Computed values

Formula  Symmetry  Case  Theory  Result
orthorhombic GeN2Zn  -  (100) facet, t_film = 10.9 Å  GGA-PBE  ionization potential (IP) 5.25 eV
NbSe4W  C2/m, no. 12  2D form, 2 layers thick  DFT-LDA  density of states within about 0.2 eV of the Fermi energy 0.523 states/eV per atom
Al4Sr  I4/mmm, no. 139  neutral vacancy on the aluminum sublattice (V_Al) (4-fold site), calculated in a cell of 45 atoms  r²SCAN  average displacement of first-nearest-neighbor atoms away from the defect site -0.101 Å; maximum host-atom displacement 0.104 Å
CuLiO2  C2/m, no. 12  -  r²SCAN+D3(BJ)-ATM  arithmetic mean of the Voigt and Reuss shear moduli 51.61 GPa; VRH Young's modulus 131.3 GPa; νH 0.272; longitudinal sound velocity vl (polycrystalline) 5.952 km s⁻¹; transverse elastic wave velocity in the polycrystal 3.331 km s⁻¹; Debye characteristic temperature from elastic data 527.8 K